First-principles data

r2SCAN predicts that the (10-10) surface of TaCo (P6_3/mmc, #194) (8.6 Å thin film) has a ⟨dNN⟩ of 2.440 Å, a height difference between the highest and lowest nuclei in the film of 7.216 Å and a minimum nearest-neighbour distance of 2.133 Å.

HSE06 predicts that the (100) surface of La2TaN3O (Immm, #71) (5.9 Å thin film) has a ⟨dNN⟩ of 2.131 Å, a height difference between the highest and lowest nuclei in the film of 4.335 Å and a minimum nearest-neighbour distance of 1.947 Å.

PBEsol predicts that a (100) film of SrAg2GaS4 (about 10 Å thick (on the ordered crystal's own axes), with Se for the outermost S) has a ⟨dNN⟩ of 2.435 Å, a separation of the outermost nuclei along the surface normal of 9.716 Å and a nearest-neighbour distance from a substitution site to the rest of the slab of 2.386 Å.

r2SCAN predicts that the (11-20) surface of ordered Mg1.5Zn1.5La (R3m, #160) (5.0 Å thin film) has a ⟨dNN⟩ of 2.988 Å, a height difference between the highest and lowest nuclei in the film of 3.782 Å and a minimum nearest-neighbour distance of 2.912 Å.

r2SCAN predicts that the (10-10) surface of Sc3CoGa3Sn2 (P-62m, #189) (6.0 Å thin film) has a ⟨dNN⟩ of 2.613 Å, a height difference between the highest and lowest nuclei in the film of 4.578 Å and a minimum nearest-neighbour distance of 2.440 Å.

PBEsol predicts that a thin (11-20)-oriented layer of Mg4PtPdGe2 (approximately 9 Å thick, with Zn on the outermost Mg sites) has a ⟨dNN⟩ of 2.546 Å, a separation of the outermost nuclei along the surface normal of 6.733 Å and a nearest-neighbour distance from a substitution site to the rest of the slab of 2.608 Å.

HSE06 gives the (110) surface of BaCrO4 (I4_1/amd, #141) (11.1 Å thin film) a ⟨dNN⟩ of 1.810 Å, a height difference between the highest and lowest nuclei in the film of 10.20 Å and a minimum nearest-neighbour distance of 1.615 Å.

r2SCAN predicts that the (010) surface of YZr5N6 (C2/m, #12) (4.9 Å thin film) has a ⟨dNN⟩ of 2.236 Å, a height difference between the highest and lowest nuclei in the film of 3.179 Å and a minimum nearest-neighbour distance of 2.221 Å.

r2SCAN predicts that the (10-10) surface of SrMgGa4 (P6/mmm, #191) (11.8 Å thin film) has a ⟨dNN⟩ of 2.772 Å, a height difference between the highest and lowest nuclei in the film of 10.36 Å and a minimum nearest-neighbour distance of 2.566 Å.

PBEsol predicts that a (110) film of CoV (about 10 Å thick, with Fe for the outermost Co) (remark: doubtful) has a ⟨dNN⟩ of 2.397 Å, a separation of the outermost nuclei along the surface normal of 8.182 Å and a nearest-neighbour distance from a substitution site to the rest of the slab of 2.274 Å.

PBEsol gives the (110) surface of Fe5Co4 (I4/mmm, #139) (5.9 Å thin film) a ⟨dNN⟩ of 2.390 Å, a height difference between the highest and lowest nuclei in the film of 3.941 Å and a minimum nearest-neighbour distance of 2.348 Å.

r²SCAN+D3(BJ) gives a 2D sheet of PtTe2 (P6_3mc, #186) (2 layers thick) a ⟨dNN⟩ of 2.687 Å, a separation of the outermost nuclei along the surface normal of 8.521 Å and an average interlayer spacing of 5.721 Å.

PBEsol gives the (001) surface of FeB (Pnma, #62) (4.0 Å thin film) a ⟨dNN⟩ of 1.862 Å, a height difference between the highest and lowest nuclei in the film of 2.856 Å and a minimum nearest-neighbour distance of 1.678 Å.

r2SCAN predicts that the (010) surface of Fe4ZnGa (C2/m) (4.0 Å film) has a ⟨dNN⟩ of 2.445 Å, a height difference between the highest and lowest nuclei in the film of 2.289 Å and a minimum nearest-neighbour distance of 2.400 Å.

r2SCAN gives the (010) surface of AgSnCrSe3 (Cmcm, #63) (14.4 Å thin film) a ⟨dNN⟩ of 2.562 Å, a height difference between the highest and lowest nuclei in the film of 12.47 Å and a minimum nearest-neighbour distance of 2.449 Å.

HSE06 gives the (010) surface of Cu2HgSiSSe3 (Cm, #8) (8.0 Å thin film) a ⟨dNN⟩ of 2.283 Å, a height difference between the highest and lowest nuclei in the film of 8.114 Å and a minimum nearest-neighbour distance of 2.166 Å.

r2SCAN gives the (11-20) surface of NiAuSnBi (P3m1, #156) (4.2 Å thin film) a ⟨dNN⟩ of 2.565 Å, a height difference between the highest and lowest nuclei in the film of 2.802 Å and a minimum nearest-neighbour distance of 2.510 Å.

r2SCAN predicts that the (110) surface of MgAg2In (Fm-3m, #225) (9.4 Å thin film) has a ⟨dNN⟩ of 2.854 Å, a height difference between the highest and lowest nuclei in the film of 7.849 Å and a minimum nearest-neighbour distance of 2.840 Å.

r2SCAN predicts that the (010) surface of ordered W0.5Mo0.5Ge2 (Cmmm, #65) (8.2 Å thin film) has a ⟨dNN⟩ of 2.646 Å, a height difference between the highest and lowest nuclei in the film of 6.713 Å and a minimum nearest-neighbour distance of 2.630 Å.

PBEsol gives the (110) surface of Ru2CoCuAl2 (P4/mmm, #123) (4.1 Å thin film) a ⟨dNN⟩ of 2.506 Å, a height difference between the highest and lowest nuclei in the film of 2.608 Å and a minimum nearest-neighbour distance of 2.498 Å.

r2SCAN predicts that the (110) surface of Ba2Mg3Pt2 (C2/m, #12) (4.0 Å thin film) has a ⟨dNN⟩ of 2.668 Å, a height difference between the highest and lowest nuclei in the film of 3.719 Å and a minimum nearest-neighbour distance of 2.543 Å.

r2SCAN gives the (010) surface of Ni2VP3 (Pmc2_1, #26) (8.6 Å thin film) a ⟨dNN⟩ of 2.275 Å, a height difference between the highest and lowest nuclei in the film of 7.866 Å and a minimum nearest-neighbour distance of 2.223 Å.

r2SCAN gives the (100) surface of BaPd2Al5 (Immm, #71) (10.4 Å thin film) a ⟨dNN⟩ of 2.623 Å, a height difference between the highest and lowest nuclei in the film of 8.854 Å and a minimum nearest-neighbour distance of 2.383 Å.

PBEsol gives the (010) surface of fergusonite TbNbO4 (5.5 Å thin film) a ⟨dNN⟩ of 1.906 Å, a height difference between the highest and lowest nuclei in the film of 4.630 Å and a minimum nearest-neighbour distance of 1.834 Å.

PBEsol predicts that the (11-20) surface of MgCd2Sn2Se5 (R3m, #160) (8.1 Å thin film) has a ⟨dNN⟩ of 2.656 Å, a height difference between the highest and lowest nuclei in the film of 6.932 Å and a minimum nearest-neighbour distance of 2.568 Å.

r2SCAN predicts that the (101) surface of AgCu (P4/nmm, #129) (8.3 Å thin film) has a ⟨dNN⟩ of 2.581 Å, a height difference between the highest and lowest nuclei in the film of 7.332 Å and a minimum nearest-neighbour distance of 2.393 Å.

HSE06 predicts that the (11-20) surface of NaO (P6_3/mmc, #194) (3.7 Å thin film) has a ⟨dNN⟩ of 1.857 Å, a height difference between the highest and lowest nuclei in the film of 2.277 Å and a minimum nearest-neighbour distance of 1.494 Å.

HSE06+D3 predicts that a sheet of In3Ga3SSe5 (Cm) (1 layer) has a ⟨dNN⟩ of 2.489 Å, a separation of the outermost nuclei along the surface normal of 5.419 Å, a cell length a of 3.852 Å and a lattice parameter b of 20.08 Å.

r2SCAN gives the (100) surface of V4NiGa (Cmmm, #65) (3.9 Å thin film) a ⟨dNN⟩ of 2.390 Å, a height difference between the highest and lowest nuclei in the film of 2.316 Å and a minimum nearest-neighbour distance of 2.358 Å.

r2SCAN gives the (010) surface of Y4CuIn (P2_1/m, #11) (10.4 Å thin film) a ⟨dNN⟩ of 2.923 Å, a height difference between the highest and lowest nuclei in the film of 10.16 Å and a minimum nearest-neighbour distance of 2.743 Å.

r2SCAN gives the (100) surface of MgSc2Pt2 (P4/mbm) (11.2 Å film) a ⟨dNN⟩ of 2.710 Å, a height difference between the highest and lowest nuclei in the film of 9.745 Å and a minimum nearest-neighbour distance of 2.659 Å.

PBEsol gives the (010) surface of CuIn2Sn2 (C2/c, #15) (11.5 Å thin film) a ⟨dNN⟩ of 2.715 Å, a height difference between the highest and lowest nuclei in the film of 8.796 Å and a minimum nearest-neighbour distance of 2.653 Å.